Relaxed structures from a DFT study of K on Zr's site in HfZrO4 (P-1)

They can include metastable forms and reference structures, such as a clean host or a free molecule. Learned potentials proposed many of the starting structures, and made any amorphous part.

A periodic cell (Hf12KO48Zr11, charge -2, net moment 1 μB), relaxed in DD-RSH-CAM:
72
Lattice="-6.0065 5.1987 -5.2178 -6.0416 -5.2094 -5.2139 -3.3502 0.0228 10.493" pbc="T T T"
K -10.14 0.029 -6.67
Hf -7.365 2.858 -6.269
Hf -7.316 -2.547 -6.18
O -9.038 1.957 -5.956
O -6.236 -3.987 -5.121
O -11.081 -1.457 -5.103
O -6.248 1.247 -5.087
O -11.492 1.365 -4.927
O -8.14 -1.738 -4.412
O -8.071 3.543 -4.36
Hf -9.788 2.392 -4.153
Hf -9.882 -2.815 -4.074
Zr -6.904 -0.257 -3.665
Zr -12.039 -0.209 -3.676
O -8.608 0.87 -3.387
O -5.502 3.672 -2.762
O -5.287 -1.337 -2.693
O -5.963 -3.757 -2.607
O -10.468 -1.343 -2.647
O -10.907 1.331 -2.415
O -5.819 1.253 -2.444
O -12.781 -0.872 -1.757
O -7.646 -0.932 -1.814
O -2.482 -0.785 -1.792
O -7.665 4.336 -1.743
Zr -14.479 0.216 -1.484
Zr -9.336 0.216 -1.507
Zr -4.257 0.199 -1.492
Hf -6.421 -2.465 -1.073
Hf -6.472 2.81 -1.039
O -8.209 -3.481 -0.751
O -3.086 1.789 -0.801
O -8.152 1.691 -0.737
O -4.927 -1.266 -0.095
O -10.061 -1.248 -0.098
O -10.457 1.309 0.122
O -5.358 1.211 0.155
O -7.276 -1.674 0.812
O -7.317 3.558 0.825
O -12.351 -1.737 0.873
Hf -8.929 -2.821 1.112
Hf -8.933 2.427 1.135
Zr -11.175 -0.136 1.444
Zr -6.067 -0.229 1.545
Zr -0.856 -0.215 1.597
O -12.802 0.895 1.612
O -2.64 0.863 1.837
O -7.773 -4.312 1.852
O -7.735 0.93 1.873
O -9.505 -1.275 2.501
O -4.5 -1.332 2.515
O -9.585 3.928 2.515
O -10.056 -3.818 2.776
O -10.025 1.431 2.76
O -4.94 1.367 2.773
O -11.316 -0.832 3.41
O -6.79 -0.851 3.451
Zr -8.522 0.247 3.746
Zr -3.35 0.226 3.716
Hf -5.599 -2.365 4.15
Hf -5.579 2.822 4.184
O -7.344 -3.405 4.398
O -7.296 1.731 4.466
O -4.042 -1.247 5.116
O -9.09 3.958 5.15
O -9.136 -1.285 5.202
O -4.473 1.292 5.379
O -6.315 -1.696 6.065
Hf -8.029 -2.822 6.39
Hf -8.054 2.385 6.363
Zr -5.158 -0.189 6.783
O -6.861 0.903 7.092

A periodic cell (Hf12KO48Zr11, charge -3), relaxed in DD-RSH-CAM:
72
Lattice="-6.0065 5.1987 -5.2178 -6.0416 -5.2094 -5.2139 -3.3502 0.0228 10.493" pbc="T T T"
O -8.253 -0.947 -7.114
K -10.278 0.103 -6.682
Hf -7.336 -2.423 -6.298
Hf -7.362 2.836 -6.271
O -9.033 1.939 -5.944
O -6.235 -3.987 -5.148
O -11.08 -1.46 -5.099
O -6.252 1.244 -5.082
O -11.506 1.379 -4.905
O -8.116 -1.747 -4.401
O -8.069 3.534 -4.364
Hf -9.854 -2.814 -4.095
Hf -9.785 2.381 -4.146
Zr -6.914 -0.257 -3.664
Zr -12.049 -0.219 -3.667
O -8.616 0.867 -3.371
O -5.526 3.67 -2.79
O -5.294 -1.335 -2.705
O -6.01 -3.732 -2.634
O -10.461 -1.341 -2.638
O -10.911 1.316 -2.399
O -5.812 1.256 -2.44
O -12.793 -0.879 -1.766
O -7.647 -0.915 -1.796
O -2.484 -0.814 -1.808
O -7.651 4.353 -1.739
Zr -14.503 0.23 -1.485
Zr -9.358 0.207 -1.472
Zr -4.238 0.208 -1.493
Hf -6.427 -2.443 -1.076
Hf -6.473 2.812 -1.045
O -8.207 -3.464 -0.773
O -3.066 1.749 -0.785
O -8.159 1.7 -0.748
O -10.063 -1.262 -0.064
O -4.902 -1.262 -0.101
O -5.359 1.213 0.15
O -10.453 1.295 0.151
O -12.375 -1.753 0.842
O -7.233 -1.68 0.799
O -7.32 3.545 0.823
Hf -8.917 -2.797 1.125
Hf -8.937 2.398 1.136
Zr -6.035 -0.233 1.542
Zr -11.206 -0.208 1.579
Zr -0.867 -0.198 1.56
O -12.813 0.918 1.605
O -7.778 -4.323 1.847
O -2.655 0.842 1.83
O -7.718 0.916 1.856
O -9.382 -1.346 2.511
O -4.476 -1.35 2.515
O -9.59 3.895 2.511
O -10.073 -3.838 2.756
O -10.019 1.38 2.786
O -4.929 1.368 2.767
O -6.737 -0.842 3.453
Zr -8.491 0.207 3.727
Zr -3.34 0.235 3.723
Hf -5.584 -2.382 4.166
Hf -5.579 2.823 4.186
O -7.343 -3.4 4.378
O -7.293 1.721 4.455
O -4.032 -1.249 5.121
O -9.096 3.95 5.133
O -9.148 -1.261 5.177
O -4.47 1.289 5.375
O -6.329 -1.687 6.051
Hf -8.054 -2.831 6.362
Hf -8.062 2.377 6.355
Zr -5.151 -0.196 6.776
O -6.855 0.904 7.089

A periodic cell (Hf12KO48Zr11, charge -2, net moment 1 μB), relaxed in DD-RSH-CAM:
72
Lattice="-6.0065 5.1987 -5.2178 -6.0416 -5.2094 -5.2139 -3.3502 0.0228 10.493" pbc="T T T"
K -10.172 0.044 -6.679
Hf -7.37 2.849 -6.272
Hf -7.31 -2.541 -6.202
O -9.045 1.954 -5.96
O -6.243 -3.988 -5.129
O -11.081 -1.458 -5.107
O -6.25 1.245 -5.091
O -11.5 1.364 -4.928
O -8.133 -1.749 -4.413
O -8.073 3.533 -4.36
Hf -9.793 2.387 -4.156
Hf -9.877 -2.816 -4.084
Zr -6.908 -0.26 -3.669
Zr -12.043 -0.213 -3.679
O -8.614 0.862 -3.393
O -5.508 3.669 -2.769
O -5.29 -1.339 -2.697
O -5.976 -3.755 -2.614
O -10.468 -1.348 -2.648
O -10.911 1.326 -2.418
O -5.821 1.251 -2.448
O -12.779 -0.874 -1.759
O -7.647 -0.93 -1.814
O -2.484 -0.791 -1.795
O -7.662 4.34 -1.741
Zr -14.483 0.209 -1.487
Zr -9.339 0.211 -1.51
Zr -4.257 0.198 -1.497
Hf -6.429 -2.465 -1.074
Hf -6.473 2.806 -1.043
O -8.219 -3.478 -0.757
O -3.084 1.788 -0.81
O -8.161 1.694 -0.747
O -10.059 -1.252 -0.094
O -4.932 -1.268 -0.098
O -5.36 1.21 0.149
O -10.464 1.304 0.118
O -7.28 -1.68 0.816
O -7.316 3.544 0.828
O -12.352 -1.744 0.869
Hf -8.935 -2.824 1.111
Hf -8.938 2.421 1.129
Zr -11.183 -0.14 1.446
Zr -6.065 -0.233 1.54
Zr -0.863 -0.216 1.59
O -12.814 0.887 1.602
O -7.78 -4.323 1.844
O -2.649 0.852 1.83
O -7.748 0.912 1.863
O -9.549 -1.306 2.527
O -4.504 -1.339 2.512
O -9.588 3.914 2.513
O -10.06 -3.836 2.771
O -10.032 1.416 2.757
O -4.944 1.362 2.768
O -6.794 -0.854 3.447
O -11.372 -0.824 3.421
Zr -8.52 0.242 3.742
Zr -3.352 0.223 3.713
Hf -5.604 -2.371 4.147
Hf -5.579 2.817 4.18
O -7.352 -3.406 4.389
O -7.301 1.731 4.456
O -4.045 -1.251 5.113
O -9.094 3.954 5.145
O -9.138 -1.284 5.195
O -4.478 1.288 5.376
O -6.319 -1.705 6.061
Hf -8.037 -2.824 6.384
Hf -8.058 2.382 6.359
Zr -5.161 -0.196 6.78
O -6.865 0.896 7.084

A periodic cell (Hf12KO48Zr11, net moment 1 μB), relaxed in DD-RSH-CAM with forces of up to 0.16 eV/Å left:
72
Lattice="-6.0065 5.1987 -5.2178 -6.0416 -5.2094 -5.2139 -3.3502 0.0228 10.493" pbc="T T T"
O -9.135 2.016 -7.253
O -8.222 -0.894 -7.106
K -10.285 -0.009 -6.602
Hf -7.414 -2.453 -6.279
O -6.285 -3.968 -5.159
O -11.119 -1.516 -5.072
O -6.262 1.27 -5.094
O -11.374 1.376 -4.908
O -8.186 3.317 -4.594
O -8.138 -1.755 -4.393
Hf -9.876 -2.829 -4.073
Hf -4.865 -2.739 -4.142
Hf -9.928 2.444 -3.94
Zr -12.05 -0.254 -3.65
Zr -6.98 -0.214 -3.659
O -8.685 0.875 -3.423
O -5.55 3.698 -2.801
O -5.963 -3.802 -2.669
O -5.358 -1.31 -2.693
O -10.477 -1.327 -2.622
O -5.821 1.261 -2.448
O -10.921 1.35 -2.333
O -7.754 4.223 -1.872
O -12.836 -0.952 -1.817
O -7.678 -0.932 -1.813
O -2.46 -0.821 -1.793
Zr -9.364 0.185 -1.463
Zr -4.25 0.197 -1.476
Zr -14.479 0.259 -1.463
Hf -6.419 -2.447 -1.09
Hf -6.502 2.798 -1.067
O -3.102 1.753 -0.771
O -8.127 -3.566 -0.742
O -8.16 1.665 -0.727
O -10.021 -1.302 -0.068
O -4.845 -1.337 -0.104
O -5.37 1.162 0.148
O -10.456 1.254 0.222
O -7.212 -1.673 0.744
O -7.389 3.651 0.741
O -12.396 -1.594 0.855
Hf -8.868 -2.836 1.114
Hf -8.905 2.407 1.13
Zr -6.067 -0.225 1.541
Zr -0.943 -0.246 1.532
Zr -10.965 -0.307 1.598
O -2.68 0.786 1.812
O -7.664 0.964 1.909
O -7.669 -4.215 1.97
O -12.505 1.402 2.122
O -9.366 -1.308 2.444
O -9.566 3.905 2.531
O -4.52 -1.329 2.57
O -10.035 -3.82 2.76
O -9.939 1.379 2.805
O -4.917 1.365 2.797
O -6.805 -0.947 3.437
Zr -3.352 0.218 3.744
Zr -8.442 0.222 3.77
Hf -10.544 2.905 4.137
Hf -5.576 2.832 4.2
Hf -5.623 -2.386 4.267
O -7.255 1.697 4.535
O -7.231 -3.614 4.706
O -9.12 3.966 5.131
O -9.175 -1.279 5.18
O -4.081 -1.272 5.156
O -4.44 1.289 5.39
O -6.427 -1.605 6.057
Hf -8.045 2.384 6.397
Zr -5.167 -0.172 6.791
O -6.823 0.963 7.15

A periodic cell (Hf12KO48Zr11, charge +1, net moment 2 μB), relaxed in HSE06 with forces of up to 0.11 eV/Å left:
72
Lattice="-6.0065 5.1987 -5.2178 -6.0416 -5.2094 -5.2139 -3.3502 0.0228 10.493" pbc="T T T"
O -9.139 2.047 -7.247
K -10.128 -0.076 -6.589
Hf -7.389 -2.571 -6.2
O -6.295 -3.983 -5.138
O -11.106 -1.502 -5.079
O -6.279 1.267 -5.11
O -11.356 1.356 -4.956
O -8.181 3.31 -4.577
O -8.152 -1.78 -4.391
Hf -4.845 -2.746 -4.119
Hf -4.714 2.358 -4.088
Hf -9.932 2.444 -3.953
Zr -12.028 -0.242 -3.662
Zr -6.972 -0.231 -3.674
O -8.7 0.847 -3.467
O -5.517 3.703 -2.762
O -5.347 -1.316 -2.682
O -5.938 -3.825 -2.644
O -10.47 -1.351 -2.622
O -5.845 1.261 -2.469
O -10.94 1.346 -2.362
O -7.761 4.216 -1.864
O -12.822 -0.951 -1.803
O -7.672 -0.941 -1.817
O -2.466 -0.808 -1.775
Zr -14.456 0.237 -1.465
Zr -9.342 0.192 -1.5
Zr -4.28 0.191 -1.482
Hf -6.416 -2.472 -1.09
Hf -6.493 2.795 -1.058
O -3.144 1.806 -0.818
O -8.146 -3.574 -0.739
O -8.169 1.674 -0.743
O -10.017 -1.281 -0.072
O -4.867 -1.335 -0.093
O -5.392 1.169 0.138
O -10.471 1.282 0.177
O -7.259 -1.68 0.762
O -7.375 3.651 0.752
O -12.41 -1.553 0.91
Hf -8.885 -2.866 1.099
Hf -8.904 2.431 1.119
Hf -3.86 2.372 1.154
Zr -10.999 -0.222 1.467
Zr -6.093 -0.23 1.539
Zr -0.938 -0.271 1.559
O -2.689 0.777 1.79
O -7.699 0.953 1.897
O -7.669 -4.22 1.956
O -12.507 1.39 2.131
O -9.499 -1.273 2.481
O -9.555 3.928 2.535
O -4.54 -1.332 2.571
O -10.03 -3.817 2.768
O -9.959 1.421 2.767
O -4.951 1.354 2.793
O -6.866 -0.964 3.433
O -11.286 -0.768 3.461
Zr -3.369 0.203 3.732
Zr -8.476 0.255 3.781
Hf -10.545 2.915 4.137
Hf -5.639 -2.376 4.242
Hf -5.574 2.821 4.191
O -7.263 1.716 4.535
O -7.221 -3.635 4.721
O -4.084 -1.265 5.148
O -9.158 -1.3 5.198
O -9.107 3.96 5.152
O -4.466 1.302 5.39
O -6.419 -1.622 6.066
Zr -5.172 -0.175 6.788
O -6.835 0.956 7.135

A periodic cell (Hf12KO48Zr11, charge +1, net moment 2 μB), relaxed in DD-RSH-CAM with forces of up to 0.13 eV/Å left:
72
Lattice="-6.0065 5.1987 -5.2178 -6.0416 -5.2094 -5.2139 -3.3502 0.0228 10.493" pbc="T T T"
O -9.135 2.022 -7.287
K -10.154 -0.071 -6.594
Hf -7.381 -2.577 -6.197
O -6.286 -3.978 -5.133
O -11.112 -1.511 -5.08
O -6.266 1.266 -5.106
O -11.35 1.358 -4.943
O -8.187 3.317 -4.588
O -8.157 -1.762 -4.406
Hf -9.896 -2.835 -4.06
Hf -4.841 -2.735 -4.12
Hf -9.932 2.451 -3.947
Zr -12.035 -0.246 -3.663
Zr -6.974 -0.227 -3.67
O -8.687 0.865 -3.445
O -5.531 3.696 -2.772
O -5.356 -1.313 -2.685
O -5.934 -3.817 -2.646
O -10.48 -1.341 -2.626
O -5.83 1.257 -2.46
O -10.926 1.353 -2.356
O -7.763 4.212 -1.87
O -12.825 -0.955 -1.814
O -7.679 -0.945 -1.829
O -2.473 -0.821 -1.793
Zr -14.448 0.236 -1.463
Zr -9.342 0.194 -1.501
Zr -4.271 0.188 -1.481
Hf -6.424 -2.468 -1.086
Hf -6.498 2.789 -1.058
O -3.123 1.78 -0.793
O -8.142 -3.578 -0.721
O -8.163 1.664 -0.729
O -10.022 -1.28 -0.078
O -4.876 -1.338 -0.098
O -5.376 1.164 0.147
O -10.463 1.28 0.183
O -7.378 3.65 0.746
O -7.261 -1.672 0.755
O -12.406 -1.553 0.894
Hf -8.882 -2.86 1.11
Hf -8.904 2.431 1.121
Zr -10.993 -0.228 1.459
Zr -6.098 -0.227 1.538
Zr -0.938 -0.264 1.566
O -2.674 0.791 1.815
O -7.695 0.958 1.909
O -7.665 -4.219 1.965
O -12.508 1.372 2.109
O -9.528 -1.275 2.487
O -9.563 3.925 2.532
O -4.549 -1.322 2.566
O -10.016 -3.826 2.778
O -9.955 1.414 2.776
O -4.934 1.357 2.801
O -6.87 -0.964 3.423
O -11.327 -0.782 3.449
Zr -3.361 0.207 3.739
Zr -8.471 0.254 3.776
Hf -10.545 2.921 4.136
Hf -5.641 -2.371 4.241
Hf -5.576 2.82 4.192
O -7.259 1.709 4.543
O -7.226 -3.624 4.715
O -4.091 -1.265 5.146
O -9.117 3.963 5.145
O -9.168 -1.3 5.196
O -4.454 1.304 5.399
O -6.423 -1.611 6.055
Hf -8.059 2.379 6.402
Zr -5.175 -0.174 6.79
O -6.825 0.967 7.15
